Computed values

We ran r²SCAN on Zr2PCl2 [R-3m] and found that its r2SCAN Drude plasma frequency averaged in the layer plane is 5.35 eV.